1. gallium monoarsenide (GaAs), Si-Si pair (Si(As)–Si(As)), charge -1, spin 1/2, about C2v symmetry, nucleus: As with 4 Ga at 2.45 to 2.49 Å, 4.01 Å from the atom with the most spin, mean of 2 alike: r2SCAN on HSE06 geometries (remark: probably depends on the cell's size) ⁷⁵As nuclear quadrupole coupling constant 13.8 MHz, atomic spin population (Voronoi partitioning) 0.045 electrons